First-principles data

1. CaYPTe (R3m): DFT (PBEsol) (remark: without LO-TO splitting) highest optical phonon frequency at Γ 253 1/cm
2. tetragonal Cd2Pb2S3Se (P4/mmm): MACE-MPA-0 (machine-learned potential) (remark: without LO-TO splitting) highest optical phonon frequency at Γ 158 1/cm
3. tetragonal Fe-Ni-Au compound FeNiAu2 (P4mm): PET-OMat-S (machine-learned potential) (remark: without LO-TO splitting) highest optical phonon frequency at Γ 231 1/cm
4. In2B2Al3Sb7 (R3m): PET-OMat-S+D3(BJ) (machine-learned potential) (remark: without LO-TO splitting) highest optical phonon frequency at Γ 532 1/cm
5. cubic Rh-Au compound Rh3Au (Pm-3m): r2SCAN meta-GGA (remark: without LO-TO splitting) highest optical phonon frequency at Γ 207 1/cm
6. AlSe, sheet, +2% biaxial strain in its plane: MACE-MPA-0 (machine-learned potential) (remark: without LO-TO splitting) highest optical phonon frequency at Γ 412 1/cm
7. CdHg4Se5 (I-4): PET-OMAD-S (machine-learned potential) (remark: without LO-TO splitting) highest optical phonon frequency at Γ 183 1/cm
8. trigonal Na2ZrF6 (sodium hexafluorozirconate(IV)) (P-31m): PET-MAD-S 1.6 (machine-learned potential) (remark: without LO-TO splitting) highest optical phonon frequency at Γ 570 1/cm
9. orthorhombic ordered TaSi0.5Ge0.5 (Pmc21): PET-OMat-S (machine-learned potential) (remark: without LO-TO splitting) highest optical phonon frequency at Γ 372 1/cm
10. monoclinic Ti-Ta-Mo compound TiTa2Mo4 (C2/m): PET-OMAD-S (machine-learned potential) (remark: without LO-TO splitting) highest optical phonon frequency at Γ 255 1/cm
11. tetragonal Hf-Rh-Ni compound Hf3Rh4Ni (P4/mmm): PET-OMat-S (machine-learned potential) (remark: without LO-TO splitting) highest optical phonon frequency at Γ 183 1/cm
12. tetragonal W-Pt-Cu-Ni compound W2Pt4CuNi (P4/nmm): MACE-MPA-0 (machine-learned potential) (remark: without LO-TO splitting) highest optical phonon frequency at Γ 216 1/cm
13. Al6As5Sb (P3m1): GFN1-xTB (tight binding) (remark: without LO-TO splitting) highest optical phonon frequency at Γ 411 1/cm
14. orthorhombic In4Sb3Se (Cmmm): MACE-MPA-0 (machine-learned potential) (remark: without LO-TO splitting) highest optical phonon frequency at Γ 113 1/cm
15. trigonal S6Sn2Te (P-31m): MACE-MPA-0+D3(BJ) (machine-learned potential) (remark: without LO-TO splitting) highest optical phonon frequency at Γ 328 1/cm
16. tetragonal magnesium cobalt nickel boride (MgCoNi2B) (P4/mmm): HSE06 hybrid DFT (remark: without LO-TO splitting) highest optical phonon frequency at Γ 642 1/cm